First-principles data

Mn8Ge (space group I4/mmm), +1.6% biaxial strain in the (001) plane | hybrid DFT (HSE06) | atomic volume: 10.8 Å³/atom
CuAg$_{4}$Zn$_{4}$ (space group No. 139) | MACE-MPA-0 (machine-learned potential) | lowest zone-center optical phonon frequency (negative if imaginary): 64.71 cm-1
Rn (space group No. 194) | HSE06+D3 | second-order elastic constant C$_{13}$: 0.80 GPa | second-order elastic constant C$_{33}$: 3.60 GPa | second-order elastic constant C$_{44}$: 0.81 GPa | Poisson's ratio (Voigt–Reuss–Hill average): 0.260
Sr$_{4}$TiRuO$_{8}$ (space group No. 65) | r2SCAN-L | calculated bandgap energy: 0.00 eV